Calculated properties

crystal	space group	functional	result
YPdZn2	Cmcm, no. 63	r2SCAN meta-GGA	Drude plasma frequency 4.57 eV; rms electron group velocity at EF 5.12 ×10⁵ m/s; bulk resistivity × electron mean free path 13.0 ×10⁻¹⁶ Ω m²; ωp,min 3.52 eV; highest plasma frequency ωp in any direction 5.08 eV; resistivity–mean free path product along the best axis 11.3 ×10⁻¹⁶ Ω m²
WNi14Cu	P4/mmm, no. 123	r2SCAN meta-GGA	cell volume per atom 11 Å^3/atom
Sr4Al6PoO12	I-43m	r2SCAN meta-GGA	conduction-band effective mass 0.36 m₀
C18H26CuN4O4	P-1, no. 2	r²SCAN with spin–orbit coupling	Cu orbital magnetic moment (spin quantization axis along [0.25 1 −0.91]) 0.021 Bohr magnetons; Cu orbital magnetic moment (spin quantization axis along [1 −0.95 −0.50]) 0.022 Bohr magnetons
YRh2Zn2	P4/mbm, no. 127	r2SCAN meta-GGA	K0 141 GPa
CaRu6P4	P-6m2, no. 187	r2SCAN meta-GGA	first-neighbor distance r(Ru–P) 2.34 angstrom; first-neighbor distance r(Ca–P) 2.91 angstrom
IrPt5	Cmmm, no. 65	r2SCAN meta-GGA	first-neighbor distance r(Ir–Pt) 2.75 angstrom; shortest Pt–Pt distance 2.75 angstrom
CrAsSe3	Pnma, no. 62	r²SCAN+rVV10	total magnetic moment per atom 0.6 μB per atom
LiAgAt2	P3m1	r²SCAN+rVV10	first-neighbor distance r(Li–At) 2.84 angstrom; first-neighbor distance r(Ag–At) 2.90 angstrom
Ca3Ru	Pnma, no. 62	r2SCAN meta-GGA	real part of the dielectric constant at a wavelength of 633 nm -3.3; absorptive part ε2 of the complex permittivity for 633 nm light 17
ZrRh6Zn5	Cmmm, no. 65	r2SCAN meta-GGA	maximum ρλ over the transport axes 16.8 ×10⁻¹⁶ Ω m²
La3Ga2Sn3	Cmcm	r2SCAN meta-GGA	Vzz(Ga) 4.28 ×10²¹ V/m²; EFG asymmetry parameter η at the Ga site 0.53; modulus of the gallium nuclear quadrupole coupling e²Qq/h 17.7 MHz; highest pure quadrupole resonance frequency of gallium 9.26 MHz
Ag6SiF12	R-3, no. 148	HSE06 hybrid DFT	theoretical band gap 0.0 eV
La2CuAl2	C2/m, no. 12	r2SCAN meta-GGA	DOS at EF 0.72 per eV per atom
MgMoNi6	P4/mmm, no. 123	r2SCAN meta-GGA	unscreened free-carrier plasma energy ħω_p 2.07 eV; lowest principal unscreened plasma frequency 1.94 eV; lowest plasmon energy ħω_pl 10.76 eV; localized surface plasmon resonance quality factor −ε1/ε2 at 633 nm 0.19; solar absorptance αs (opaque) 33 %; visible light transmittance of a 10 nm film 11 %
Ba4PbSe5	I4, no. 79	r²SCAN+rVV10	energy above the convex hull 10 meV atom⁻¹; cohesive energy per atom 4.59 eV atom⁻¹; mass per unit volume 5.48 g cm⁻³; spin-orbit-corrected formation energy per atom -2.019 eV atom⁻¹
Sr2Pt4Sn3Sb	P-4m2, no. 115	r2SCAN meta-GGA	number of electrons in occupied 5d states per Pt atom 9.2; barycentre of the filled part of the Pt 5d band referenced to the Fermi energy -3.49 eV; number of electrons in occupied 5s states per Sn atom 1.5; barycentre of the filled part of the Sn 5s band referenced to the Fermi energy -7.79 eV; number of electrons in occupied 5p states per Sn atom 2.9; barycentre of the filled part of the Sn 5p band referenced to the Fermi energy -3.39 eV
La2TaRh3Ge4	P-4m2, no. 115	r2SCAN meta-GGA	absorptive part of the interband relative permittivity at 3 eV 11; absorptive part of the interband relative permittivity at 5 eV 9.0
Ca2PuO6	Pnnm, no. 58	r2SCAN meta-GGA	formation energy -2.6 eV atom⁻¹
Th3PuO8	R-3m, no. 166	r²SCAN+U	avg. Bader vol. (Th) 17.0 Å3; avg. Bader vol. (Pu) 15.7 Å3; avg. Bader vol. (O) 13.1 Å3
Ba6BiTe2I3	C2/m, no. 12	r²SCAN+rVV10	avg. Bader vol. (Ba) 31.2 Å3; avg. Bader vol. (Bi) 60.3 Å3; avg. Bader vol. (Te) 55.1 Å3; avg. Bader vol. (I) 54.1 Å3
magnesium plumbide	Pnma, no. 62	r2SCAN meta-GGA	absorptive part of the interband relative permittivity at 0.5 eV 11; absorptive part of the interband relative permittivity at 0.75 eV 11; absorptive part of the interband relative permittivity at 1 eV 18; absorptive part of the interband relative permittivity at 1.25 eV 23; absorptive part of the interband relative permittivity at 1.5 eV 31; absorptive part of the interband relative permittivity at 2 eV 45
La2Zn2Ge	C2/m	r2SCAN meta-GGA	average net Bader charge per La atom 1.21 e; average net Bader charge per Zn atom -0.57 e; average net Bader charge per Ge atom -1.29 e
Ba5In4Ga	P4/mmm	r2SCAN meta-GGA	avg. Bader vol. (Ba) 31.3 Å3; avg. Bader vol. (In) 46.6 Å3; avg. Bader vol. (Ga) 41.3 Å3
lanthanum oxyiodide	P4/nmm, no. 129	r²SCAN+rVV10	Pugh ratio (K/G) 1.39; longitudinal sound velocity vL 3.27 km s⁻¹; transverse acoustic velocity 1.98 km s⁻¹; average sound speed v_avg 2.19 km s⁻¹; θD 219 K; κ_min 0.46 W/(m·K)
LaMgRh2	P4/mmm, no. 123	r2SCAN meta-GGA	unscreened free-carrier plasma energy ħω_p 4.68 eV; lowest principal unscreened plasma frequency 3.34 eV; lowest plasmon energy ħω_pl 12.36 eV; solar absorptance αs (opaque) 46 %; visible light transmittance of a 10 nm film 20 %; energy width ΔE of the hyperbolic window 0.16 eV
Cs3Na2YF9	P-3m1, no. 164	r2SCAN meta-GGA	cell volume per atom 18 Å^3/atom
MgSn3Te4	P4/mmm	r²SCAN+rVV10	theoretical band gap 0.0 eV
Ta2Nb3In	P4/mmm, no. 123	r2SCAN meta-GGA	DOS at the Fermi level (SOC included) 0.77 per eV per atom
C10H13N5O4	P2_1, no. 4	r²SCAN+rVV10	average net Bader charge per C atom 0.78 e; average net Bader charge per H atom 0.26 e; average net Bader charge per O atom -1.17 e; average net Bader charge per N atom -1.31 e
Zr4BN	Imma	r2SCAN meta-GGA	average net Bader charge per Zr atom 1.09 e; average net Bader charge per B atom -2.35 e; average net Bader charge per N atom -1.99 e
Y4GePS2	P2/m	r2SCAN meta-GGA	average net Bader charge per Y atom 1.80 e; average net Bader charge per Ge atom -2.07 e; average net Bader charge per P atom -1.98 e; average net Bader charge per S atom -1.56 e